Simulation summary

[transition-state theory on rev-vdW-DF2 with r²SCAN+rVV10's prefactor] a single Pb adatom on bare NiSi(010), in the setting Pnma, whose b is the shortest axis (remark: the same calculation in r2SCAN+rVV10 missed its lab check on barriers; probably depends on the cell's size; the thin slab distorts; the surface is metastable, as it has a lower form): single-path hopping rate in the second most favorable direction at 25 °C = 240 s⁻¹, single-path hopping rate in the second most favorable direction at 100 °C = 23000 s⁻¹, single-path hopping rate in the second most favorable direction at 250 °C = 4e+06 s⁻¹, single-path hopping rate in the second most favorable direction at 400 °C = 7.1e+07 s⁻¹